Calculated properties

| Compound | Symmetry | System | Functional | Remark | Result | experiment |
|---|---|---|---|---|---|---|
| BiScS3 | P2_1/m | (100) facet, slab thickness = 12.2 Å | DFT-HSE06 | - | theoretical Eg (direct) 1.596 eV | - |
| CrTi2Zr2N5 | R3m | neutral Zr-on-Cr antisite, cell size N_atoms = 40 | r²SCAN+rVV10 | doubtful | net μ_spin per cell 7.422 μB | - |
| In3Sn | Pm-3m | (111) surface, 13.6 Å film | HISS | - | theoretical bandgap 0.0 eV | bulk In3Sn (I4/mmm): band gap = 0 eV (a metal, no gap) |
| A15 IrV3 | Pm-3n | substitutional Sn on the Ir site, 1 in every 8 substituted | optB88-vdW | - | D(E) averaged from about 0.4 eV below to about 0.4 eV above EF 0.918 states/eV per atom | - |
| Ga2MgSiN4 | I-42m | substitutional Cd on the Ga site, 1 in every 10 substituted | DFT-HSE06 | - | theoretical max. energy gap near EF 3.259 eV; net μ_spin per cell 1 μB; largest local magnetic moment (spin contribution) 0.149 μB | - |
| Ga4InCd3Zn4 | I4mm | - | DFT-r2SCAN | - | formation energy 0.1 eV atom⁻¹ | - |
| Mo3Hf | Immm | - | PET-MAD-S 1.6 (machine-learned potential) | - | GH 86.22 GPa; VRH Young's modulus 222.8 GPa; Poisson's ratio (Voigt–Reuss–Hill average) 0.292; speed of sound (longitudinal, polycrystalline) 5.059 km s⁻¹; shear sound speed (polycrystalline) 2.741 km s⁻¹; ΘD (elastic) 355.1 K | - |
| WNbS2Te2 | - | ultrathin sheet | DFT-r2SCAN | - | cell parameter a 3.424 Å; unit-cell edge length b 5.926 Å; thickness excluding van der Waals radii 3.937 Å | - |